Zr2Sn in P63/mmc, Hf substituting for Zr (11-fold site), 1 in 24; DFT (r2SCAN); density of states within about 0.4 eV of the Fermi level: 0.559 states/eV per atom
Ni<sub>4</sub>AuAgIn<sub>6</sub> in P2/m, neutral antisite Ag on the Ni sublattice (site 3 of 4), 36 atoms/cell; HISS; density of states within about 0.4 eV of the Fermi level: 0.309 states/eV per atom
PtNiSb4 in P2/m, neutral Pt-on-Sb antisite (next to 2 Ni, 1 Pt and 1 Sb), 24-atom cell; AM05; density of states within about 0.4 eV of the Fermi level: 0.401 states/eV per atom
ordered Sn<sub>0.125</sub>Ge<sub>0.75</sub>Si<sub>0.125</sub> in Cm; revTPSS; density of states within about 0.4 eV of the Fermi level: 0.055 states/eV per atom